DFT results

monoclinic HfNb3C2N2 (Cm, monoclinic) / PBEsol+DMFT / calculated band gap: 0.0 eV
hexagonal MgNiP (P6_3/mmc, hexagonal), Te-for-P substitution, 1 of 8 replaced / mBEEF / density of states within about 0.4 eV of the Fermi level: 0.438 states/eV per atom
monoclinic MgCd3SeSTe2 (Cm, monoclinic) / r2SCAN / formation energy: -0.8 eV/atom
tetragonal V3Mo2Rh(101) slab (P4/mmm, tetragonal), 8.6 Å thick / HISS / density of states within about 0.2 eV of the Fermi level: 0.466 states/eV per atom
tetragonal AgCu2TiS4 (I-42m, tetragonal) / r2SCAN / density of states within about 0.4 eV of the Fermi level: 0.657 states/eV per atom
monoclinic Cu2SnTe3 (Cm, monoclinic), Zn-for-Cu substitution, 1 of 10 replaced / r2SCAN / substitution energy: -0.2 eV
tetragonal BaCaPt (P4/nmm, tetragonal) / PBEsol / shear modulus (Hill average): 13.17 GPa / Young's modulus (Hill average): 35.43 GPa / elastic constant C11: 55.66 GPa / elastic constant C12: 24.25 GPa / elastic constant C13: 32.99 GPa / elastic constant C33: 51.75 GPa
trigonal TaMo4CN4 (P3m1, trigonal), neutral vacant Mo site (site 4 of 4), 40-atom supercell, referenced to the pure elements / PET-OMat-S (machine-learned potential) / formation energy: 2.9 eV
tetragonal Sr3Ga2O6(101) slab (I4/mmm, tetragonal), 3.8 Å thick / HSE06 / electron affinity: 2.7 eV
tetragonal Mg2Au3Bi(101) slab (P4/mmm, tetragonal), 12.7 Å thick / r2SCAN / work function: 3.8 eV
C14 Laves phase BaMg2, Sr-for-Ba substitution, 1 of 12 replaced / r2SCAN / lattice constant a: 6.639 Å / lattice constant c: 10.55 Å / mean distance from the doped site to its 16 nearest neighbours: 3.882 Å / change in volume per atom: -0.602 %
trigonal ZrOsAs (P31m, trigonal), Al-for-As substitution (next to 6 Os and 3 Zr), 1 of 9 replaced / HSE06 / substitution energy: -0.8 eV
cubic La7Zr (Fm-3m, cubic), Ca-for-La substitution (next to 12 La), 1 of 28 replaced / r2SCAN / density of states within about 0.4 eV of the Fermi level: 1.464 states/eV per atom
MnPd4Cu4, (110) slab, about 11 Å thick, orientation given in the ordered crystal's axes, with silver in place of the outermost copper / r2SCAN / net magnetic moment: 0.5 μB/atom
La2Rh3Co2B4 (Fmmm), neutral B-on-Co antisite, 33-atom cell / HSE06 / density of states within about 0.4 eV of the Fermi level: 0.245 states/eV per atom
monoclinic YScSe2O6F2 (Pm, monoclinic) / PBEsol / energy of mixing from YSeO3F and ScSeO3F in the P21/m structure: 21.10 meV/atom / hole mass (harmonic mean over directions): 1.738 m_e